compound  symmetry  functional  result
triclinic AgIn₆Sn  P1̄  DFT-r2SCAN  Vzz(Ag) -2.79 ×10²¹ V/m²; EFG asymmetry (Ag) 0.71; Vzz(Sn) 12.1 ×10²¹ V/m²; EFG asymmetry (Sn) 0.28
monoclinic AuInAs₂  P2/m  DFT-r2SCAN  N(EF) with SOC 0.37 per eV per atom
orthorhombic La₂Pd₃Ga  Fmmm  DFT-r2SCAN  avg. Bader charge (La) 1.55 e; avg. Bader charge (Pd) -0.99 e; avg. Bader charge (Ga) -0.12 e
RbYNiS3  P21/m  r2SCAN+rVV10  Vzz(Rb) -3.75 ×10²¹ V/m²; EFG asymmetry (Rb) 0.11; absolute value of the nuclear quadrupole coupling constant of rubidium 12.1 MHz; highest Rb NQR frequency 6.06 MHz; Vzz(Y) 4.22 ×10²¹ V/m²; EFG asymmetry (Y) 0.21
monoclinic NaVWO₆  Cm  r2SCAN shifted to the HSE06 gap  long-wavelength refractive index 2.03; high-frequency relative permittivity 4.14; index of refraction n for 589 nm light 2.09; birefringence in the long-wavelength limit 0.223; birefringence at 589 nm 0.239; Abbe no. 25
tetragonal La₂ZrZn  P4mm  DFT-r2SCAN  number of electrons in occupied 3d states per Zn atom 9.9; centre of gravity of the occupied Zn 3d states with respect to the Fermi energy -7.25 eV
PdCu5  C2/m  DFT-r2SCAN  mean Pd Bader volume 15.6 Å^3; mean Cu Bader volume 11.4 Å^3
monoclinic ScZr₂  C2/m  DFT-r2SCAN  plasma frequency 2.60 eV; Fermi velocity vF (rms) 2.68 ×10⁵ m/s; ρλ 20.8 ×10⁻¹⁶ Ω m²; ħω_p,min 2.07 eV; ħω_p (max) 3.02 eV; figure of merit ρλ along the optimal transport axis 15.8 ×10⁻¹⁶ Ω m²